Simulation summary

Q: What does PET-OMat-S (machine-learned potential) give for CdPbSe2 (P4/mmm)?
A: The frequency of the highest optical mode at Γ in the computed cell is 111.3 cm-1 and the E_mix (ref. PbSe and CdSe, both Fm-3m) is 50.06 meV per atom.

Task: estimate the GFN1-xTB (tight binding) result for Ru7Al (Fmm2, no. 42).
Answer: atomic volume 13.5 Å³/atom

Q: What does PET-MAD-S 1.6 (machine-learned potential) give for V3RuN (Pm-3m, no. 221)?
A: The atomic volume is 11.8 Å³/atom.

Q: What does GGA-PBEsol give for Al2AsSb (P3m1, no. 156) (at 0.5 GPa)?
A: The atomic volume is 25.7 Å³/atom.

Q: What does PET-OMat-S (machine-learned potential) give for Cs3RbTe2 (P-4m2, no. 115) (-0.75% (001) biaxial strain) (remark: without LO-TO splitting)?
A: The highest Γ-point phonon frequency is 75 cm-1.

Q: What does MACE-MPA-0 (machine-learned potential) give for SnGeO4 (I41md, no. 109)?
A: The heat of formation is -1.76 eV atom⁻¹.

Q: What does GGA-PBEsol give for Zn5S2Se2Te (R3m, no. 160) (-1.5% (10-10) biaxial strain) (remark: without LO-TO splitting)?
A: The highest Γ-point phonon frequency is 336 cm-1.

Task: estimate the DFT-LDA result for VCuNi (P-6m2) (on the lattice of VPtNi) (remark: doubtful).
Answer: magnetic moment per atom 0.00 μ_B/atom

Task: estimate the r²SCAN0 result for Sc2GaAl2N5 (R3m, no. 160).
Answer: theoretical lowest direct bandgap 3.805 eV

Task: estimate the r²SCAN result for MgZn4S5 (I-4, no. 82).
Answer: theoretical lowest direct bandgap 2.963 eV

Q: What does HSE give for SnPbCl4 (P-1, no. 2) (remark: doubtful: it includes the strain energy of another functional's geometry)?
A: The E_mix (ref. PbCl2 and SnCl2, both P21/m) is 3.371 meV per atom.

Task: estimate the r²SCAN result for Sc3AlN4 (Pm-3m, no. 221) (at 4 GPa) (remark: without LO-TO splitting).
Answer: highest Γ-point phonon frequency 591 cm-1